Calculated properties

| Crystal | Symmetry | Theory | Result |
|---|---|---|---|
| N5 Nb4 | I4/m | r2SCAN, harmonic | lowest optical phonon at Γ (negative if imaginary) by r2SCAN 126 cm⁻¹; highest phonon at Γ without the LO shift by r2SCAN 650 cm⁻¹; lowest phonon among the waves that double the cell (negative if imaginary) by r2SCAN 95 cm⁻¹; most imaginary phonon (negative, or 0 if there is none) by r2SCAN 0 cm⁻¹; top of the phonon spectrum by r2SCAN 678 cm⁻¹; mean phonon frequency by r2SCAN 376 cm⁻¹ |
| C1 Zn1 Zr2 | P6_3/mmc | r2SCAN, harmonic | lowest optical phonon at Γ (negative if imaginary) by r2SCAN 35 cm⁻¹; highest phonon at Γ without the LO shift by r2SCAN 547 cm⁻¹; lowest phonon among the waves that double the cell (negative if imaginary) by r2SCAN 23 cm⁻¹; most imaginary phonon (negative, or 0 if there is none) by r2SCAN -34 cm⁻¹; top of the phonon spectrum by r2SCAN 584 cm⁻¹ |
| MgCr2S4 | Fd-3m | harmonic phonons (r2SCAN+rVV10, with PBEsol+U's Born charges) | lowest optical phonon at Γ (negative if imaginary) by r2SCAN 130 cm⁻¹; highest phonon at Γ without the LO shift by r2SCAN 389 cm⁻¹; lowest phonon among the waves that double the cell (negative if imaginary) by r2SCAN 69 cm⁻¹; most imaginary phonon (negative, or 0 if there is none) by r2SCAN 0 cm⁻¹; top of the phonon spectrum by r2SCAN 419 cm⁻¹; mean phonon frequency by r2SCAN 261 cm⁻¹ |
| O6 Sn1 Ti2 | P-31m | r2SCAN, harmonic | lowest optical phonon at Γ (negative if imaginary) by r2SCAN -27 cm⁻¹; highest phonon at Γ without the LO shift by r2SCAN 743 cm⁻¹; lowest phonon among the waves that double the cell (negative if imaginary) by r2SCAN 48 cm⁻¹; most imaginary phonon (negative, or 0 if there is none) by r2SCAN -27 cm⁻¹; top of the phonon spectrum by r2SCAN 770 cm⁻¹ |
| Ag2 Al1 In1 Te4 | I-4 | r2SCAN+rVV10, harmonic | lowest optical phonon at Γ (negative if imaginary) by r2SCAN 27 cm⁻¹; highest phonon at Γ without the LO shift by r2SCAN 304 cm⁻¹; lowest phonon among the waves that double the cell (negative if imaginary) by r2SCAN 25 cm⁻¹; most imaginary phonon (negative, or 0 if there is none) by r2SCAN 0 cm⁻¹; top of the phonon spectrum by r2SCAN 317 cm⁻¹; mean phonon frequency by r2SCAN 123 cm⁻¹ |
| tetragonal CaTiO3 | I4/mcm | r2SCAN, harmonic | lowest optical phonon at Γ (negative if imaginary) by r2SCAN -106 cm⁻¹; highest phonon at Γ without the LO shift by r2SCAN 843 cm⁻¹; lowest phonon among the waves that double the cell (negative if imaginary) by r2SCAN -94 cm⁻¹; most imaginary phonon (negative, or 0 if there is none) by r2SCAN -106 cm⁻¹; top of the phonon spectrum by r2SCAN 843 cm⁻¹ |
| As2 F2 Ga1 Li1 Sr2 | P-4m2 | r2SCAN, harmonic | lowest optical phonon at Γ (negative if imaginary) by r2SCAN 78 cm⁻¹; highest phonon at Γ without the LO shift by r2SCAN 392 cm⁻¹; lowest phonon among the waves that double the cell (negative if imaginary) by r2SCAN 47 cm⁻¹; most imaginary phonon (negative, or 0 if there is none) by r2SCAN 0 cm⁻¹; top of the phonon spectrum by r2SCAN 408 cm⁻¹; mean phonon frequency by r2SCAN 198 cm⁻¹ |
| N3 Y1 Zr2 | I4/mmm | r2SCAN, harmonic | lowest optical phonon at Γ (negative if imaginary) by r2SCAN 177 cm⁻¹; highest phonon at Γ without the LO shift by r2SCAN 506 cm⁻¹; lowest phonon among the waves that double the cell (negative if imaginary) by r2SCAN 104 cm⁻¹; most imaginary phonon (negative, or 0 if there is none) by r2SCAN 0 cm⁻¹; top of the phonon spectrum by r2SCAN 592 cm⁻¹; mean phonon frequency by r2SCAN 318 cm⁻¹ |